1. alpha-Al2O3 [R-3c], Hf on Al's site next to interstitial H, charge -1, spin 1/2, about C1 symmetry: r2SCAN on HSE06 geometries total spin-up minus spin-down population of the Al atoms 0.06 electrons, total spin-up minus spin-down population of the H atoms 0.07 electrons, total spin-up minus spin-down population of the Hf atoms 0.57 electrons, total spin-up minus spin-down population of the O atoms 0.30 electrons
2. aluminum nitride, Re substitutional on Al, defect charge -1, electron spin 5/2, point symmetry close to C_3v: r2SCAN on HSE06 geometries total spin-up minus spin-down population of the Al atoms 0.50 electrons, total spin-up minus spin-down population of the N atoms 1.14 electrons, total spin-up minus spin-down population of the Re atoms 3.36 electrons
3. hexagonal lanthana, N substitutional on O neighboring an Al substitutional on La, net charge +2, electron spin 1/2, host O site with 4 bonds to La averaging 2.39 Å, symmetry close to C1: r2SCAN on HSE06 geometries total spin-up minus spin-down population of the Al atoms 0.00 electrons, total spin-up minus spin-down population of the La atoms 0.01 electrons, total spin-up minus spin-down population of the N atoms 0.67 electrons, total spin-up minus spin-down population of the O atoms 0.32 electrons
4. 4H-silicon carbide, Mg substitutional on Si neighboring an Al substitutional on Si, 4H polytype, q = -1, S = 1, h and k sites of the Si sublattice, near-Cs symmetry: PBEsol on HSE06 geometries total spin-up minus spin-down population of the Al atoms 0.02 electrons, total spin-up minus spin-down population of the C atoms 1.76 electrons, total spin-up minus spin-down population of the Mg atoms 0.10 electrons, total spin-up minus spin-down population of the Si atoms 0.12 electrons
5. magnesium oxide, B substitutional on Mg neighboring an Al substitutional on Mg, q = +1, S = 1/2, approximate Cs symmetry: hybrid DFT (HSE06) total spin-up minus spin-down population of the Al atoms 0.00 electrons, total spin-up minus spin-down population of the B atoms 0.66 electrons, total spin-up minus spin-down population of the Mg atoms 0.05 electrons, total spin-up minus spin-down population of the O atoms 0.29 electrons
6. rutile GeO2 [P42/mnm], Al on Ge's site next to Ga on Ge's site, charge 0, spin 1, about Cs symmetry: PBEsol on HSE06 geometries (remark: not a gapped ground state in this method) total spin-up minus spin-down population of the Al atoms -0.01 electrons, total spin-up minus spin-down population of the Ga atoms -0.01 electrons, total spin-up minus spin-down population of the Ge atoms -0.05 electrons, total spin-up minus spin-down population of the O atoms 2.06 electrons